Computed values

PBEsol on HSE06 geometries predicts that an aluminum-site vacancy in corundum (aluminum oxide) (charge -2, spin 1/2, about C1 symmetry, nucleus: Al with 6 O at 1.86 to 1.94 Å, 1.89 Å from the atom with the most spin) (remark: the isotropic part lacks core polarization) has an isotropic hyperfine parameter a for ²⁷Al of -15.0 MHz and an axial part b of the aluminum-27 hyperfine interaction (A∥ = A_iso + 2b) of 0.73 MHz.